Calculated properties

When IrNi [Pm3̄m] (constrained to the IrAl lattice) is calculated with DFT-LDA, the average DOS within approximately ±0.2 eV of the Fermi level is 1.412 states/eV per atom, the mean carrier speed at the Fermi energy is 3.552 10⁵ m/s and the largest on-site spin moment is 0.000 μ_B.
When Ti₄S₃Se₃Te₂ [P3m1] is calculated with hybrid DFT (HSE06), the calculated band gap is 0.0 eV.
We ran mTASK on Cs₂SrPb₂Se₂S₂ [C2/m] (remark: doubtful) and found that its electron effective mass is 0.53 m0.
When Ti3NbCu2 [P4/mmm] (on the lattice of Ti3NbPd2) is calculated with HSEsol (remark: doubtful: the cell isn't fully relaxed), the calculated band gap is 0.0 eV.
When MgSc₃Pt₂ [P4/mmm] is calculated with HISS, the elastic modulus C33 is 113.4 GPa, the elastic modulus C44 is 63.15 GPa, the Poisson's ratio (Voigt–Reuss–Hill average) is 0.254, the v_L (polycrystal) is 4.624 km/s, the transverse wave speed c_T in a polycrystalline solid is 2.657 km/s and the Debye temperature (elastic) is 328.1 K.
We ran DFT (r2SCAN) on MnGe [P2₁3] (external pressure of 15 GPa) and found that its V/N is 12 A^3/atom.
We ran DFT (r2SCAN) on Ga5AlSb6 [P3m1] and found that its V/N is 29 A^3/atom.
We ran PET-OMat-S (machine-learned potential) on Ti₃MoC₂As₂ [P3m1] (remark: without LO-TO splitting) and found that its highest optical phonon frequency at Γ is 610 1/cm.
We ran HISS on MgZrIrIn [F4̄3m] and found that its calculated lowest direct band-gap energy E_dir is 1.978 eV.
When K₂SrOsO₆ [Fm3̄m] is calculated with hybrid DFT (HSE06), the formation energy per atom is -1.5 eV per atom.
When HfTiMoNi [P4mm] is calculated with DFT-LDA (remark: doubtful: it includes the strain energy of another functional's geometry), the formation energy per atom is -0.3 eV per atom.
We ran PET-OMAD-S (machine-learned potential) on ScCoC₂ [Amm2] and found that its minimum optical phonon frequency ω_min at the Γ point (imaginary modes negative) is 228.0 1/cm.
When CdZn4Se4Te [Imm2] is calculated with hybrid DFT (HSE06), the calculated band gap is 1.6 eV.
We ran PBEsol+U on Ba₂ZrMnO₆ [Fm3̄m] (remark: not the ground state) and found that its largest on-site spin moment is 3.014 μ_B.
When YSeF [P4/nmm] is calculated with rev-vdW-DF2, the formation energy per atom is -3.0 eV per atom.
When Cs₂BiOF₅ [I4mm] (constrained to the Cs₂VOF₅ lattice) is calculated with HSE06+BSE, the exciton binding energy (lowest direct state) is 2.984 eV.